DFT-r2SCAN run on orthorhombic ordered Mg0.75Zn0.25O (Cmmm, #65) finished: O rms displacement from equilibrium along a, ⟨u_a²⟩^(1/2), at 298 K = 0.065 Å, √⟨u_b²⟩ of O at 298 K = 0.065 Å, u_rms,∥c(O, 298 K) = 0.065 Å
DFT-r2SCAN run on KMgCl3 (P4/mbm) finished: calculated smallest direct band-gap energy Eg,dir = 5.78 eV